orthorhombic TaSi3C4 in #38 | HSE06 hybrid DFT | DOS within ~0.2 eV of EF 0.176 states/eV per atom
Ta5VPt2 in P-4m2, spins alternating (100) planes | DFT (PBEsol) | magnetization M 0.00 μB per atom
cubic SnCuAgY in #216 | rSCAN | DOS within ~0.2 eV of EF 0.303 states/eV per atom
Pd6BBi2 in Fm-3m | PET-OMat-S (machine-learned potential) | bulk elastic modulus 117 GPa
cubic RhRbCs2O6 in #225 | MS2 | DOS within ~0.2 eV of EF 1.291 states/eV per atom
CuAg3Au3In5 in P3m1 | DFT (PBEsol) | formation energy per atom -0.02 eV per atom
TaTiCo2 in P4/mmm, -3% uniaxial strain along [001] | DFT (PBEsol) | calculated energy gap 0.00 eV
CdSnGePAs in P1 | optB86b-vdW | formation energy per atom -0.03 eV per atom
monoclinic FeBaSeO6 in #5, parallel spins | PBE0 | maximum local spin moment 1.903 μ_B
TiVMn4 in P-3m1, on the lattice of TiNbMn4 | HSE06 hybrid DFT | calculated energy gap 0.00 eV
tetragonal CaRu2BPb2 in #123 | DFT (PBEsol) (remark: without LO-TO splitting) | maximum zone-center phonon frequency (no LO-TO splitting) 492 cm^-1
trigonal Rh2CaBa3O8 in #164 | PBEsol+DMFT | highest long-lived on-site d-electron moment in the paramagnetic (PM) phase 0.646 μ_B | instantaneous d-shell moment (maximum over sites) 1.376 μ_B